* tetragonal tantalum arsenide (TaAs) (I4$_1$md), suspended (001)-oriented film, 1.17 nm in thickness,, 8-atomic-layer asymmetric slab, ordered O adsorption on the Ta-terminated top side at 8.4 × 10¹⁴ atoms/cm², 300 K, conduction along the high-conductance in-plane <100> axis: PBEsol + non-self-consistent spin-orbit coupling on rescaled r2SCAN geometries (remark: not checked against measurements) conductance per unit width in the ballistic limit 5.01 G₀/nm, specific ballistic conductance G$_b$/A 0.333 ×10¹⁵ S/m², (G$_{bal}$/A)/(G$_{bal}$/A)_bulk 10.1, conductivity ratio σ/σ$_{bulk}$ assuming equal, constant relaxation times 12.8
* bare Co(0001), ordered monolayer of the alcohol C10H5F17O (R-OH → RO* + ½ H2, R = 1H,1H,2H,2H-perfluorodecyl), 3.17 molecules per nm², 1 per cell: BEEF-vdW on rev-vdW-DF2 geometries (remark: this kind of calculation missed its lab check; such changes were mostly too negative) work-function modification Δϕ due to the coating -0.46 eV
* lone Cr ad-atom on Pt(111): transition-state theory on r2SCAN+rVV10 (remark: this method missed its lab check on barriers) rate constant k$_{hop}$(25 °C) per path, easiest direction 8.2e+09 s⁻¹, rate constant k$_{hop}$(100 °C) per path, easiest direction 2.6e+10 s⁻¹, rate constant k$_{hop}$(250 °C) per path, easiest direction 9.7e+10 s⁻¹
* theta-aluminum oxide (C2/m), nitrogen replacing oxygen paired with fluorine replacing oxygen (NO–FO), charge -1, spin 1/2, on the O site with 3 Al at a mean 1.83 Å and the O site with 4 Al at a mean 1.93 Å, about C1 symmetry, nucleus: O with 3 Al at 1.77 to 1.79 Å, 1.77 Å from the atom with the most spin: HSE06 (remark: this charge is never the stable one) ¹⁷O principal hyperfine coupling constant (smallest in magnitude) -150 MHz, intermediate-magnitude principal value of the ¹⁷O hyperfine tensor -152 MHz, oxygen-17 hyperfine interaction tensor eigenvalue farthest from zero -186 MHz, core-polarisation term of the isotropic ¹⁷O HFCC 6.14 MHz
* monoclinic HfO2 (P21/c), Sr on Hf's site next to interstitial Cu, charge +2, spin 1/2, about C1 symmetry: r2SCAN on HSE06 geometries net unpaired spin on all copper atoms combined 0.00 electrons, net unpaired spin on all hafnium atoms combined -0.03 electrons, net unpaired spin on all oxygen atoms combined 1.01 electrons, net unpaired spin on all strontium atoms combined 0.02 electrons
* the product complex of the gas-phase protolysis Rh(EtCp)(CO)2 + CH3CH2OH → Rh(CH3CH2O)(CO)2 + EtCpH, singlet; EtCpH: 1-ethylcyclopentadiene: r2SCAN-D4//ωB97X-D3(BJ) (remark: not checked against measurements) ΔH_298 with respect to the isolated reactants 52.7 kJ mol⁻¹
* C$_2$H$_2$* → 2 CH* reaction on the mixed aluminum/cobalt-terminated CoAl(110) carrying 7.7 Al(CH$_3$) nm⁻², A = 0.91 nm²: optB88-vdW//rev-vdW-DF2 (remark: not checked against measurements) reaction energy with each species adsorbed separately 0.49 eV
* a parallel bilayer of MoSi2N4 sliding from AbBcBbA BcCaCcB to AbBcBbA CaAbAaC stacking, under a vertical pressure of 8 GPa, sites lettered from the bottom, anions in capitals: rev-vdW-DF2 (remark: not checked against measurements) lattice constant a (taken from the isolated layer and kept fixed) 2.903 Å, change in the potential step ΔV = V(vacuum above) − V(vacuum below) -714.7 mV, 2D switchable OOP polarization (half the absolute change in dipole moment per area) 3.164 pC/m, maximum interlayer shear stress 1552 MPa, second-order 2D elastic constant C$_{11}$ of a single sheet 538.8 N/m, second-order 2D elastic constant C$_{12}$ of a single sheet 154.8 N/m
* tetragonal STO, ruthenium replacing titanium (RuTi), charge -1, spin 1/2, about C4h symmetry, nucleus: O with 1 Ti at 1.84 Å, 1 Ru at 2.03 Å and 4 Sr at 2.75 to 2.78 Å, 2.03 Å from the atom with the most spin, mean of 2 alike: r2SCAN on HSE06 geometries (remark: some of the distortion may be the host's own) nuclear quadrupole coupling constant of ¹⁷O -2.80 MHz, local spin population from Voronoi analysis 0.000 electrons
* Hf$_{0.5}$Zr$_{0.5}$O$_2$/SiO$_2$/Si(001), O atom (bonded to 2 Hf at 1.97 to 2.31 Å and 1 Zr at 2.16 Å; 3.5 Å from the defect's centre; 2.3 Å into the amorphous Hf0.5Zr0.5O2 from the SiO2/Hf0.5Zr0.5O2 interface nearest the channel's lower face) at interstitial H (charge -1; 4.4 Å into the amorphous Hf0.5Zr0.5O2 from the SiO2/Hf0.5Zr0.5O2 interface nearest the channel's lower face) in a stack: HSE06 ΔSCF (remark: atoms' shifts narrowly missed their lab check; one small model of the interface; includes a wider rearrangement of the stack; not converged with the cell's size) O 1s core-level shift relative to the same atom in the defect-free structure -0.31 eV
* the aqueous oxidation of the In-P bond of In(OH)2(H2O)-PH2 (a cluster model of InP) by H2O2, 1 further explicit water, etchant at 1 mol/L, multistep oxidation: LC-ωPBE-D3(BJ)/SMD//B3LYP-D4 (remark: this method missed its lab check; includes the metal's uptake of water; the metal may hold too few waters) Gibbs free energy of the fourth transition state (In-P bond cleavage) relative to the separated reactants at 25 °C -280.6 kJ mol⁻¹, ΔG of the product complex vs. separated reactants (25 °C) -307.7 kJ mol⁻¹
* Aurivillius-phase SrBi2Ta2O9 (Cmc21), interstitial B: DD-RSH-CAM (remark: a lower state may be missing; a further charge may be stable; this method missed its lab check) highest stable defect charge state 3 e, lowest stable charge state 0.00 e